Computed values

Within PET-OMat-S (machine-learned potential), In substituting for Ge (site 1 of 2) in LaGe2TaO8 in I-4 (1 in 4) is found to have a ΔE_sub of 1.0 eV. Within optB86b-vdW, Ba_{La} in LaPd4Se2 in P4_2/mnm (substitution level 1/4) (remark: doubtful: it includes the strain energy of another functional's geometry) is found to have a ΔE_sub of 0.7 eV.